Simulation summary

NiFe3Hf4 in Pmmm was studied in r2SCAN, where its formation energy equals -0.20 eV/atom.

CaPt2Si3 in C2/m was studied in r2SCAN, where its formation energy equals -0.75 eV/atom.